crystal; case; theory; remark; activation energy of the vacancy hop relative to Mo's own (barrier difference less binding) [eV]
Na substituted at the Mo position in non-crystalline MoN; mean across local environments, one per site; PBEsol on r²SCAN geometries; "not checked against measurements; a learned potential made the glass; some hops end in hardly any well; only 1 site gave a value; sites were chosen for an easy hop of the host's atom"; -1.96
Au substituted at the Mo position in non-crystalline Mo₂C; mean across local environments, one per site; PBEsol on r²SCAN geometries; "not checked against measurements; a learned potential made the glass; some hops end in hardly any well; some hops differ from the host atom's; sites were chosen for an easy hop of the host's atom"; -1.14